## B2 AlRu (Pm-3m), (110) surface, 8.5 Å film
GGA-PBEsol results
work function Φ: 4.77 eV

## Zr2TiSi3O12 (P2)
r²SCAN results
remark: doubtful: it includes the strain energy of another functional's geometry
formation energy per atom: -3.21 eV/atom

## (110)-oriented Heusler Ru2FeSn surface, d_slab = 8.7 Å
GGA-PBE results
magnetic moment per atom: 0.92 Bohr magnetons per atom

## antifluorite Na2Te, neutral sodium interstitial (Na_{i}), 24 atoms per supercell
GGA-PBEsol results
remark: doubtful
net μ_spin per cell: 0.185 μ_B
highest spin magnetic moment among all atomic sites: 0.010 μ_B

## Ba2RuSnO6 (P4/mmm), substitutional antimony impurity at the tin site (SbSn), 1 in every 4 substituted
r²SCAN results
remark: doubtful
net μ_spin per cell: 7.322 μ_B
highest spin magnetic moment among all atomic sites: 1.052 μ_B

## HfZrTiN3 (P3m1), neutral Zr vacancy, 24-atom cell
r²SCAN results
average outward movement of the atoms coordinating the defect site: 0.060 Å
greatest distance moved by any host atom: 0.123 Å

## As2Se2S, atomically thin sheet
HSE06@PBE results
ionization potential: 5.71 eV

## SiGeC2 (P-4m2), substitutional nitrogen impurity at the carbon site (NC) (next to 4 Si), 1 in every 16 substituted
DFT-LDA results
calculated widest DOS gap near the Fermi level E_F: 1.202 eV
calculated energy of the lowest unoccupied state relative to the highest occupied state: 0.000 eV